## layered hexagonal (held flat) GaN with Ti on 12.5% of the cation sites and compensating vacancies on 4.17% of the cation sites, stress-free, one quasi-random Ga40Ti6N48 cell
r2SCAN+rVV10 results
average Bader charge of Ga: 1.71 e
average Bader charge of Ti: 2.06 e
average Bader charge of N: -1.68 e

## otherwise H-covered diamond(111), reaction CH3* → CH2* + H* (decomposition of an adsorbed fragment; the group's H moves to a surface C atom that is two bonds from its site) at two neighbouring top atoms (C-CH3 and bare C), lateral cell size 0.88 nm²
rev-vdW-DF2//r2SCAN+rVV10 results
remark: not checked against measurements
reaction energy: 0.07 eV

## gas-phase reaction Rh(EtCp)(cod) → Rh(EtCp) + cod, cod: 1,5-cyclooctadiene
a collision-limit estimate on ωB97M(2)//PBE0-D3(BJ) with Lindemann falloff results
remark: not checked against measurements; the products need a change of spin
log10 of the upper-bound rate coefficient in s⁻¹ (300 °C, 100 Pa N2 buffer gas): -15.0

## gas-phase dissociation B(allyl)Me2 → B(allyl)Me + CH3
B2GP-PLYP-D3(BJ)//ωB97X-D3(BJ) results
remark: not checked against measurements
BDE at 0 K: 3.67 eV

## Ir in No. 225, substrate-free layer, 0.68 nm thick, parallel to the (110) plane, 5 ML thick
DFT-r2SCAN results
remark: magnetic here, unlike the bulk, perhaps spuriously; functionals differ widely on its moments
density of states at the Fermi level: 1.03 states/(eV atom)

## 4H-CSi, H-As pair (H(i)–As(Si)), 4H polytype, charge 0, on the Si site with 4 C at 1.88 to 1.89 Å, atom: C with 3 Si at 1.88 to 1.91 Å and 1 As at 1.93 Å, 1.9 Å from the defect
PBEsol ΔSCF on r2SCAN geometries results
remark: such values missed their lab check
C 1s core-level shift relative to the same site in the perfect crystal: 0.50 eV
C 1s binding energy minus its site-averaged value in the defect-free lattice: 0.47 eV

## otherwise H-terminated Si(001)-(2×1) with nonrebonded SB steps, reaction SiH3* + H* → SiH2* + H2(g) (elimination from an adsorbed fragment; the group's H leaves with the other site's H) at two neighbouring atoms of a step's edge (Si-SiH3 and Si-H), lateral cell area of 4.73 nm²
r2SCAN+rVV10 results
R(H-H) in the transition-state geometry, new bond: 0.79 Å
TS bond length of the shorter of the two Si–H bonds that are cleaved: 2.25 Å
R(Si-H) in the transition-state geometry, longer of the two bonds broken: 2.28 Å
lower bound on the TS imaginary frequency: 399 cm-1

## an isolated pair of neutral K and Ni atoms, lowest electronic state found, relative to the separate atoms
scalar-relativistic Hartree-Fock results
remark: not checked against measurements
interaction energy ΔE_int at 1.1 Å: 46.36 eV
interaction energy ΔE_int at 1.2 Å: 31.32 eV
interaction energy ΔE_int at 1.3 Å: 21.66 eV
interaction energy ΔE_int at 1.4 Å: 15.56 eV
interaction energy ΔE_int at 1.5 Å: 11.70 eV
interaction energy ΔE_int at 1.6 Å: 8.908 eV

## a-SiO2 with an OH site density of 4.1 sites/nm², reaction O-[C8H11O2Si]* + Ru(EtCp)2 → O-Ru(EtCp)* + [C8H11O2Si]EtCp (Ru(EtCp)2 = bis(ethylcyclopentadienyl)ruthenium) at a full inhibitor layer of trimethoxy(phenyl)silane (bound by SiPh(OMe)3 + H* → SiC8H11O2* + CH4O; 2.1 per nm²), less one molecule per cell,, slab cell with a surface area of 1.45 nm²
rev-vdW-DF2//r2SCAN+rVV10 results
remark: not checked against measurements; a higher saddle may lie on the way; from a constrained structure, not a true saddle; one patch of a glass that a learned potential made; the reference layer relaxed to a lower form; the slab has a lower form
transition-state level, with the zero of energy at the separated reactants: 3.70 eV
barrier height measured from the adsorbed state: 4.57 eV

## OH adlayer on the Al/Ni-terminated NiAl(110) surface, lateral cell area: 0.94 nm²
rev-vdW-DF2 results
remark: not checked against measurements; the surface itself rearranges; lies above a mixture of thinner and denser layers in rev-vdW-DF2
E_form per adsorbate (mean, 10.7 nm⁻², reference states H2O(g), H2(g)): -0.88 eV

## (11-20) twin boundary in WC-type WC
PBEsol + spin-orbit coupling + Landauer transport results
remark: the same calculation in r2SCAN missed its lab check on pure metals' clean boundaries
ASR (area-specific resistance): 17.3 fΩ m²
mean probability of electron backscattering at the interface: 82.5 %
Landauer–Büttiker conductance per unit area: 0.04767 ×10¹⁵ S/m²

## Mo(NH2)I4/β-Mo2N(001) (mixed Mo/N termination)
rev-vdW-DF2 results
remark: this method missed its lab check; some starts fell apart, so it may be short-lived
ΔEf [Mo(s), HI(g), NH3(g), H2(g) reference]: -8.15 eV